Computed values

dissociative ionization of gaseous YCl3(CO) by electron impact to give YCl3 + CO⁺ + 2 e⁻; r2SCAN-D4//ωB97X-D3(BJ) (remark: not checked against measurements); thermochemical reaction threshold ΔE(0 K): 14.47 eV
gaseous SnOF2, name: difluorooxotin; binary-encounter-Bethe (BEB) theory on Hartree-Fock orbitals with an ωB97M-V threshold (remark: not checked against measurements); total EI cross section (12 eV): 0.0663 Å²; total EI cross section (15 eV): 0.431 Å²; total EI cross section (20 eV): 1.37 Å²; total EI cross section (30 eV): 3.37 Å²; total EI cross section (50 eV): 5.36 Å²; total EI cross section (70 eV): 6.12 Å²
wurtzite AlN with Mg on 16.7% of the cation sites and Zr on 16.7% of the cation sites, (0001) film at -2% biaxial strain, one quasi-random Al32Mg8Zr8N48 cell; DFT-r2SCAN (remark: not checked against measurements); basal-plane static dielectric constant at fixed strain: 9.33; static dielectric constant along c at fixed strain: 11.88
NO* → N* + O* on Al-terminated γ-TiAl(110); r2SCAN+rVV10//rev-vdW-DF2 (remark: not checked against measurements; the slab's lower magnetic state isn't used); reaction energy with each species adsorbed separately: -3.91 eV
Ru vacancy on the Al-terminated (111) surface of CsCl-type RuAl, ideal surface with the energetically preferred termination; DFT-r2SCAN (remark: not checked against measurements; this ideal face wouldn't be stable in equilibrium; uses lower magnetic states in which it wasn't relaxed); E_f^eff at 300 °C (relative to stoichiometric bulk): -0.13 eV
surface reaction RuO3_ads → RuO2_ads + O_ads on Ru(0001) with 5.9 × 10¹⁴ cm⁻² of preadsorbed I, cell cross-section 1.02 nm^2; harmonic transition-state theory on optB88-vdW//rev-vdW-DF2 (remark: the same calculation in rev-vdW-DF2 missed its lab check on clean surfaces' barriers; the saddle has no imaginary mode on a rigid slab); log10 k_fwd (s⁻¹) at 200 °C: 11.6; log10 k_fwd (s⁻¹) at 300 °C: 11.7; log10 k_fwd (s⁻¹) at 400 °C: 11.8; log10 of the backward rate constant in site⁻¹ s⁻¹ at 300 °C and unit coverages: 2.7
the reaction CH2CH(CH)O* → CH2CH(C)O* + H* on Rh(211); rev-vdW-DF2 (remark: not checked against measurements); reaction energy with each species adsorbed separately: -0.44 eV
SbH3 adsorbate on the (101) surface of α-cristobalite SiO2 with a single silanol coverage of 4.9 per nm², adsorbed as the whole molecule, 0.61 per square nanometre; rev-vdW-DF2//r2SCAN+rVV10 (remark: the same calculation in r2SCAN+rVV10 missed its lab check); binding energy to the surface (negative if bound): -0.22 eV
diffusion of the pair of substitutional Cu and a vacancy on Ti sites in bulk rock-salt TiN; DFT-PBEsol (remark: not checked against measurements); migration energy: 3.00 eV
a-InGaZnO4 (low density, 5.24 g/cc), O atom (bonded to 2 In and 2 Zn at 1.92 to 2.42 Å), pristine, quenched model 1; r2SCAN with semicore states (remark: such values missed their lab check; a learned potential made the glass); oxygen-17 quadrupolar coupling C_Q: -3.20 MHz
amorphous HfO2 with 6.7 OH per nm², reaction aniline → aniline* (which only swaps a proton with the surface), 1.19 nm² cell; r2SCAN+rVV10 (remark: one patch of a glass that a learned potential made; the saddle may be that of another motion); Bader charge on the reacting Hf atom in the transition state: 2.74 e; Bader charge on the reacting O atom in the transition state: -1.23 e; Bader charge on the reacting N atom in the transition state: -1.28 e; Bader charge on the reacting H atom in the transition state: 0.61 e
hydroxylated m-ZrO2(-111) with 4.5 bridging OH/nm², reaction Ru(tmm)(CO)3 → Ru(tmm)(CO)2* + CO (Ru(tmm)(CO)3 = tricarbonyl(trimethylenemethane)ruthenium) at a full inhibitor layer of 3-hexyne (bound by hexyne + H* → C6H11*; 3.0 per nm²), less one molecule per cell,, simulation cell cross-section 1.33 nm²; rev-vdW-DF2//r2SCAN+rVV10 (remark: not checked against measurements; the reference layer relaxed to a lower form); energy of the adsorbed products relative to the separated reactants: 1.38 eV
interstitial H in amorphous In-Ga-Zn oxide (In:Ga:Zn = 2:3:1), 174-atom sample no. 1, Fermi level at the conduction band minimum, against ½H2; HISS (remark: a learned potential made the glass; the activation energy is too high, to judge by measurements); E_f + Em (lowest formation energy, long-range migration barrier), q = +1: 0.90 eV
the fcc Rh(111) / 7 atomic planes of N-terminated WC-type TaN(0001) / fcc Rh(111) junction, listed from the bottom up, matched at 16:13:16 surface cells, strained by up to 1%, each crystal's close-packed rows turned from the last one's by 14° then 14°, the two leads twinned; DFT-PBEsol (remark: the same calculation in r2SCAN missed its lab check; an idealized interface); adhesion strength as work of adhesion, TaN to overlying Rh: 2.84 J/m2
formation of the WOBr2⁺/O⁻ ion pair in electron collisions with free WO2Br2 molecules; PBE0-D3(BJ)//ωB97X-D3(BJ) (remark: not checked against measurements); thermochemical reaction threshold ΔE(0 K): 13.99 eV
the gas-phase reaction Al(CH3)3 + HOSiH2OSiH2OH → Al(OSiH2OSiH2OH)(CH3)2 + CH4, second reactant: a molecular model of a pair of neighbouring silanols; surface modeled: silica; ωB97X-D3(BJ); new H–C bond length in the second product: 1.10 Å; MBO(H–C) for the new bond in the second product: 1.00